{"formula": "LaYO3", "sg": "Ibca", "case": "(101) surface, ending in YO2 over La2O2, from the bulk band edges", "xc": "DFT-r2SCAN", "CBM depth below vacuum [eV]": 0.41}